Calculated properties

Crystal; System; Functional; Remark; Result
neutral Sn atom interacting with a neutral Lu atom in vacuum; ΔE = E_pair − ΣE_atom, lowest electronic state identified; scalar-relativistic Hartree-Fock; not checked against measurements; interatomic potential at 2.6 Å -1.137 eV
neutral P atom interacting with a neutral I atom in vacuum; ΔE = E_pair − ΣE_atom, lowest electronic state identified; scalar-relativistic ωB97M-V; not checked against measurements; "interatomic potential at 2 Å -0.838 eV; interatomic potential at 2.2 Å -2.182 eV"
an isolated pair of neutral Kr and Tc atoms; lowest electronic state found, relative to the separate atoms; scalar-relativistic PBE0; not checked against measurements; "interatomic potential at 1.3 Å 53.86 eV; interatomic potential at 1.4 Å 35.75 eV; interatomic potential at 1.5 Å 23.89 eV; interatomic potential at 1.6 Å 16.02 eV; interatomic potential at 1.8 Å 7.334 eV; interatomic potential at 2 Å 3.470 eV"
neutral Li atom interacting with a neutral Ir atom in vacuum; ΔE = E_pair − ΣE_atom, lowest electronic state identified; scalar-relativistic CCSD(T); "not checked against measurements; lacks spin-orbit coupling, which matters here"; "interatomic potential at 1.3 Å 6.085 eV; interatomic potential at 1.4 Å 3.476 eV; interatomic potential at 1.5 Å 1.744 eV; interatomic potential at 1.6 Å 0.504 eV; interatomic potential at 1.8 Å -1.161 eV; interatomic potential at 2 Å -2.028 eV"
neutral Li atom interacting with a neutral Hf atom in vacuum; ΔE = E_pair − ΣE_atom, lowest electronic state identified; scalar-relativistic CCSD(T); "not checked against measurements; lacks spin-orbit coupling, which matters here"; interatomic potential at 2.2 Å 0.034 eV
neutral B atom interacting with a neutral Y atom in vacuum; ΔE = E_pair − ΣE_atom, lowest electronic state identified; scalar-relativistic ωB97M-V; not checked against measurements; "interatomic potential at 0.4 Å 839.0 eV; interatomic potential at 0.45 Å 608.4 eV; interatomic potential at 0.5 Å 451.8 eV; interatomic potential at 0.6 Å 265.1 eV; interatomic potential at 0.7 Å 163.4 eV; interatomic potential at 0.8 Å 101.3 eV"
neutral N atom interacting with a neutral Tc atom in vacuum; ΔE = E_pair − ΣE_atom, lowest electronic state identified; scalar-relativistic Hartree-Fock; not checked against measurements; "interatomic potential at 1 Å 33.34 eV; interatomic potential at 1.1 Å 17.89 eV; interatomic potential at 1.2 Å 9.239 eV; interatomic potential at 1.3 Å 4.543 eV; interatomic potential at 1.4 Å 2.241 eV"
neutral Mg atom interacting with a neutral Sr atom in vacuum; ΔE = E_pair − ΣE_atom, lowest electronic state identified; scalar-relativistic MP2; "not checked against measurements; less sure, as one determinant describes the pair poorly"; "interatomic potential at 1.2 Å 51.05 eV; interatomic potential at 1.3 Å 36.52 eV; interatomic potential at 1.4 Å 26.43 eV; interatomic potential at 1.5 Å 19.50 eV; interatomic potential at 1.6 Å 14.76 eV; interatomic potential at 1.8 Å 9.177 eV"
neutral Pd atom interacting with a neutral W atom in vacuum; ΔE = E_pair − ΣE_atom, lowest electronic state identified; scalar-relativistic ωB97M-V; "not checked against measurements; lacks spin-orbit coupling, which matters here"; "interatomic potential at 1.1 Å 145.0 eV; interatomic potential at 1.2 Å 89.13 eV; interatomic potential at 1.3 Å 54.73 eV; interatomic potential at 1.4 Å 33.26 eV; interatomic potential at 1.5 Å 19.94 eV; interatomic potential at 1.6 Å 11.77 eV"
neutral He atom interacting with a neutral Ar atom in vacuum; ΔE = E_pair − ΣE_atom, lowest electronic state identified; scalar-relativistic LDA; the same calculation in r2SCAN missed its lab check on noble gases' repulsion below 80 eV; "interatomic potential at 0.25 Å 620.5 eV; interatomic potential at 0.3 Å 437.8 eV; interatomic potential at 0.35 Å 315.4 eV; interatomic potential at 0.4 Å 230.4 eV; interatomic potential at 0.45 Å 170.5 eV; interatomic potential at 0.5 Å 128.0 eV"
neutral Rh atom interacting with a neutral Hg atom in vacuum; ΔE = E_pair − ΣE_atom, lowest electronic state identified; scalar-relativistic Hartree-Fock; not checked against measurements; "interatomic potential at 0.9 Å 457.6 eV; interatomic potential at 1 Å 287.7 eV; interatomic potential at 1.1 Å 186.5 eV; interatomic potential at 1.2 Å 122.7 eV; interatomic potential at 1.3 Å 82.63 eV; interatomic potential at 1.4 Å 56.01 eV"
neutral Cd atom interacting with a neutral Tl atom in vacuum; ΔE = E_pair − ΣE_atom, lowest electronic state identified; scalar-relativistic CCSD(T); "not checked against measurements; lacks spin-orbit coupling, which matters here"; "interatomic potential at 2 Å 4.997 eV; interatomic potential at 2.2 Å 2.034 eV; interatomic potential at 2.4 Å 0.710 eV; interatomic potential at 2.6 Å 0.128 eV; interatomic potential at 2.8 Å -0.111 eV"
neutral Si atom interacting with a neutral Co atom in vacuum; ΔE = E_pair − ΣE_atom, lowest electronic state identified; scalar-relativistic ωB97M-V; not checked against measurements; "interatomic potential at 0.2 Å 7238.9 eV; interatomic potential at 0.25 Å 4612.7 eV; interatomic potential at 0.3 Å 3012.9 eV; interatomic potential at 0.35 Å 2036.3 eV; interatomic potential at 0.4 Å 1424.4 eV; interatomic potential at 0.45 Å 1022.8 eV"
neutral Ne atom interacting with a neutral Na atom in vacuum; ΔE = E_pair − ΣE_atom, lowest electronic state identified; scalar-relativistic MP2; not checked against measurements; "interatomic potential at 1.4 Å 5.047 eV; interatomic potential at 1.5 Å 3.167 eV; interatomic potential at 1.6 Å 2.017 eV; interatomic potential at 1.8 Å 0.877 eV; interatomic potential at 2 Å 0.439 eV; interatomic potential at 2.2 Å 0.259 eV"
neutral Mg atom interacting with a neutral Ni atom in vacuum; ΔE = E_pair − ΣE_atom, lowest electronic state identified; scalar-relativistic ωB97M-V; not checked against measurements; "interatomic potential at 0.45 Å 903.4 eV; interatomic potential at 0.5 Å 663.5 eV; interatomic potential at 0.6 Å 381.3 eV; interatomic potential at 0.7 Å 232.1 eV; interatomic potential at 0.8 Å 142.0 eV; interatomic potential at 0.9 Å 85.92 eV"
neutral C atom interacting with a neutral Rh atom in vacuum; ΔE = E_pair − ΣE_atom, lowest electronic state identified; scalar-relativistic Hartree-Fock; not checked against measurements; "interatomic potential at 1 Å 27.72 eV; interatomic potential at 1.1 Å 13.92 eV; interatomic potential at 1.2 Å 6.305 eV; interatomic potential at 1.3 Å 2.258 eV; interatomic potential at 1.4 Å 0.333 eV"
neutral Se atom interacting with a neutral Hf atom in vacuum; ΔE = E_pair − ΣE_atom, lowest electronic state identified; scalar-relativistic CCSD(T); "not checked against measurements; lacks spin-orbit coupling, which matters here; less sure, as one determinant describes the pair poorly"; interatomic potential at 1.2 Å 79.61 eV
neutral B atom interacting with a neutral S atom in vacuum; ΔE = E_pair − ΣE_atom, lowest electronic state identified; scalar-relativistic LDA; not checked against measurements; "interatomic potential at 1.3 Å -3.572 eV; interatomic potential at 1.4 Å -5.733 eV"
neutral V atom interacting with a neutral Bi atom in vacuum; ΔE = E_pair − ΣE_atom, lowest electronic state identified; scalar-relativistic LDA; "not checked against measurements; lacks spin-orbit coupling, which matters here"; "interatomic potential at 1 Å 194.0 eV; interatomic potential at 1.1 Å 129.1 eV; interatomic potential at 1.2 Å 86.15 eV; interatomic potential at 1.3 Å 56.60 eV; interatomic potential at 1.4 Å 36.62 eV; interatomic potential at 1.5 Å 23.47 eV"
neutral N atom interacting with a neutral Ca atom in vacuum; ΔE = E_pair − ΣE_atom, lowest electronic state identified; scalar-relativistic MP2; not checked against measurements; "interatomic potential at 1.6 Å 0.134 eV; interatomic potential at 1.8 Å -0.673 eV"
an isolated pair of neutral Be and Ar atoms; lowest electronic state found, relative to the separate atoms; scalar-relativistic CCSD(T); not checked against measurements; "interatomic potential at 1.3 Å 8.723 eV; interatomic potential at 1.4 Å 6.044 eV; interatomic potential at 1.5 Å 4.327 eV; interatomic potential at 1.6 Å 3.214 eV; interatomic potential at 1.8 Å 1.961 eV; interatomic potential at 2 Å 1.303 eV"
an isolated pair of neutral Al and Ca atoms; lowest electronic state found, relative to the separate atoms; scalar-relativistic PBE0; not checked against measurements; "interatomic potential at 1 Å 79.27 eV; interatomic potential at 1.1 Å 53.64 eV; interatomic potential at 1.2 Å 36.07 eV; interatomic potential at 1.3 Å 24.62 eV; interatomic potential at 1.4 Å 17.19 eV; interatomic potential at 1.5 Å 12.30 eV"
system of two uncharged Ar atoms in free space; ΔE = E_pair − ΣE_atom, lowest electronic state identified; scalar-relativistic MP2; the same calculation in r2SCAN missed its lab check on noble gases' repulsion below 80 eV; "interatomic potential at 1.2 Å 46.76 eV; interatomic potential at 1.3 Å 35.98 eV; interatomic potential at 1.4 Å 27.82 eV; interatomic potential at 1.5 Å 20.98 eV; interatomic potential at 1.6 Å 15.73 eV; interatomic potential at 1.8 Å 8.544 eV"
an isolated pair of neutral K and Pb atoms; lowest electronic state found, relative to the separate atoms; scalar-relativistic PBE0; "not checked against measurements; lacks spin-orbit coupling, which matters here"; interatomic potential at 2.8 Å -0.898 eV